Computed values

| Formula | Functional | Remark | ΔEr (each adsorbed species calculated separately) [eV] |
|---|---|---|---|
| elementary step cyclo[CH₂CH₂CH₂CH₂CH₂CH]* → cyclo[CH₂CH₂CH₂CH₂CHCH]* + H* on the Cu(111) surface | r²SCAN+rVV10//rev-vdW-DF2 | not checked against measurements | -0.15 |
| reaction NH₃* + F* → NH₂* + HF* on Si-terminated TaSi₂(10-12) | RPBE//rev-vdW-DF2 | not checked against measurements | 0.67 |